First-principles data

- AlB2-type scandium diboride, at 15 gigapascals: DFT (r2SCAN) calculated energy gap 0.00 eV; vs expt.: ScB2 (P6/mmm) at ambient pressure: band gap = 0 eV (a metal, no gap)
- rocksalt strontium monoselenide, -0.75% [001] uniaxial strain: optB86b-vdW calculated energy gap 2.13 eV; vs expt.: unstrained SrSe (NaCl type, Fm-3m): band gap = 3.81 eV (single crystal, 2 K, indirect, X conduction band to Γ valence band)